ZnInGaO4 (indium gallium zinc oxide) [R3m, rhombohedral], boron replacing gallium, ordered model, q = +2, B relaxed off-site, without phonon–carrier scattering, n_def = 1×10²⁰ cm⁻³, T = 300 K, BTE-RTA by r²SCAN + T-matrix and Boltzmann transport (remark: this method missed its lab check on dopants that give free carriers; the defect's scattering is probably a little low; the real, disordered material conducts heat much less well) => phonon frequency (below which 50% of the heat is carried) 1.3 THz, phonon mean free path (below which 50% of the heat is carried) 220 nm
cassiterite (stannic oxide), argon in an interstitial position by DFT-r2SCAN => Bader charge of the Ar atom (defect charge +2) -0.01 e, Bader charge of the Ar atom (defect charge 0) -0.08 e